{"formula": "V6PdGa", "sg": "Pm-3", "case": "(110) surface", "xc": "r²SCAN", "surface energy [J/m2]": 2.53}
{"formula": "BeSiAsP", "sg": "Cc", "case": "V on Si's site", "xc": "the study of a defect in HSE06 (with r2SCAN's lattice and size correction)", "defect's acceptor level by HSE06, above the valence-band top [eV]": 0.47, "defect's deepest level by HSE06, from the nearer band edge [eV]": 0.47}